HSE06 predicts that Al-doped ferroelectric ZrO2 (Pca21, 12.5% cation substitution, 3.12% of O sites vacant for charge compensation) with dopants filling adjacent (001) cation planes one after another (supercell of Zr28Al4O62, σij = 0 for all components) (remark: the polar phase is strongly distorted) has a mean strain-clamped static permittivity, electronic plus ionic of 26.2, a static dielectric tensor component ε11 at fixed strain, with 1 along the long axis a of 20.0, a static dielectric constant along b at fixed strain of 27.6 and an εc at fixed strain (static, polar axis) of 31.0.
PBEsol gives tetragonal (P42/nmc) Hf0.5Zr0.5O2:Sr with Sr at a cation-site fraction of 6.25% and compensating V_O at an O-site fraction of 3.12% (εxx = εyy = +2% referred to the polar phase's (001) plane, this phase's own lowest-energy orientation, one SQS realization, Hf15Zr15Sr2O62) (remark: the same calculation in r2SCAN+rVV10 missed its lab check; the tetragonal cell is distorted, and is tetragonal only on average) a mean strain-clamped static permittivity, electronic plus ionic of 32.8, a static permittivity normal to the film at fixed strain, with its fourfold axis in the film's plane of 38.5, a lowest eigenvalue of the clamped static dielectric tensor of 25.3, a median principal value of the static relative permittivity tensor, constant strain of 32.6 and a highest principal static relative permittivity at constant strain of 40.6.
r²SCAN+rVV10 with PBEsol's Born charges and ε∞ gives TiO2 (anatase) with mixed substitutional and interstitial B doping (3 in place of Ti and 1 interstitial per 12 f.u.) (most stable configuration found, cell and ions fully relaxed, P1 symmetry, ideal anatase axes (a ≤ b), single-domain response at fixed strain, T = 0 K) (remark: this method missed its lab check) an average static permittivity ⟨εs⟩ of 22.4, a static dielectric constant along a of 24.9, a static dielectric constant along b of 26.1 and a static permittivity εc of 16.4.
LDA predicts that rocksalt CaO with 8 Ca replaced by Be in a supercell of 16 formula units (single quasirandom supercell, lattice fixed at its zero-stress parameters, P1 symmetry, a ≤ b ≤ c in pseudocubic notation, single-domain state at 0 K) (remark: the same calculation in r2SCAN+rVV10 missed its lab check; the rock-salt cell is probably only metastable; the rock-salt cell is partly reconstructed) has an average static permittivity ⟨εs⟩ of 10.1, a static dielectric constant along a of 8.81, a static dielectric constant along b of 9.71 and a static permittivity εc of 11.7.
r²SCAN+rVV10 predicts that scandium-doped ZrO2, monoclinic P21/c polymorph, 12.5% cation-site substitution, 3.12% of O sites vacant as compensation (εxx = εyy = +2% referred to the polar phase's (001) plane, this phase's own lowest-energy orientation, one SQS realization, Zr28Sc4O62) (remark: not checked against measurements) has a mean strain-clamped static permittivity, electronic plus ionic of 18.9, a static permittivity normal to the film at fixed strain, with its long axis in the film's plane and its twofold axis in the film's plane of 20.7, a mean optical dielectric constant of 4.75, a lowest eigenvalue of the clamped static dielectric tensor of 16.4, a median principal value of the static relative permittivity tensor, constant strain of 19.6 and a highest principal static relative permittivity at constant strain of 20.8.
PBEsol predicts that a perovskite (BaZrO3)_8 cell with Sc occupying 1 and Ta occupying 1 of the Zr positions (most stable configuration found, fully relaxed (zero stress), space group P2/m, a ≤ b ≤ c in pseudocubic setting, single domain, clamped, 0 K) (remark: the same calculation in r2SCAN+rVV10 missed its lab check; its symmetry isn't settled) has an average static permittivity ⟨εs⟩ of 61.2, a static dielectric constant along a of 65.1, a static dielectric constant along b of 55.7 and a static permittivity εc of 62.8.
LDA gives Al/Mo co-doped tetragonal HfO2 (P42/nmc) with 6.25% Al and 3.12% Mo on the cation sites (zero stress, one Hf29Al2MoO64 special quasirandom structure (SQS)) (remark: the same calculation in r2SCAN+rVV10 missed its lab check; the tetragonal cell is distorted, and is tetragonal only on average; functionals disagree widely; the atoms moved further after the cell was relaxed, which leaves some stress) a mean strain-clamped static permittivity, electronic plus ionic of 44.6, a lowest eigenvalue of the clamped static dielectric tensor of 19.2, a median principal value of the static relative permittivity tensor, constant strain of 46.7 and a highest principal static relative permittivity at constant strain of 67.7.
LDA gives monoclinic (P21/c) ZrO2 with Sr on 6.25% of the cation sites and Nb on 12.5% of the cation sites (stress-free, one quasi-random Zr26Nb4Sr2O64 cell) a mean strain-clamped static permittivity, electronic plus ionic of 21.1, a lowest eigenvalue of the clamped static dielectric tensor of 16.8, a median principal value of the static relative permittivity tensor, constant strain of 22.3 and a highest principal static relative permittivity at constant strain of 24.1.
PBEsol predicts that barium and tantalum co-doped ZrO2, monoclinic P21/c polymorph, 6.25% and 12.5% of cation sites respectively (zero stress, one Zr26Ta4Ba2O64 special quasirandom structure (SQS)) has a mean strain-clamped static permittivity, electronic plus ionic of 24.0, a lowest eigenvalue of the clamped static dielectric tensor of 18.7, a median principal value of the static relative permittivity tensor, constant strain of 25.6 and a highest principal static relative permittivity at constant strain of 27.8.
PBEsol gives perovskite SrZrO3 with 1 Ga for Zr and 1 Ta for Zr in 8 formula units (lowest arrangement found, stress-free, space group P-1, pseudocubic axes a ≤ b ≤ c, single domain at 0 K and fixed strain) (remark: the same calculation in r2SCAN+rVV10 missed its lab check) an average static permittivity ⟨εs⟩ of 40.3, a static dielectric constant along a of 39.3, a static dielectric constant along b of 36.8 and a static permittivity εc of 44.8.
r²SCAN+rVV10 with PBEsol's Born charges and ε∞ gives rock-salt SrO with 4 Ba for Sr in 16 formula units (one quasi-random cell, stress-free, space group P1, pseudocubic axes a ≤ b ≤ c, single domain at 0 K and fixed strain) (remark: this method missed its lab check) an average static permittivity ⟨εs⟩ of 24.5, a static dielectric constant along a of 25.5, a static dielectric constant along b of 24.2 and a static permittivity εc of 23.9.
r²SCAN gives polar o-HfO2 co-doped on the cation sublattice with Al (6.25%) and W (3.12%) (zero stress, one Hf29Al2WO64 special quasirandom structure (SQS)) a mean strain-clamped static permittivity, electronic plus ionic of 24.5, a static dielectric tensor component ε11 at fixed strain, with 1 along the long axis a of 19.4, a static dielectric constant along b at fixed strain of 27.0 and an εc at fixed strain (static, polar axis) of 27.0.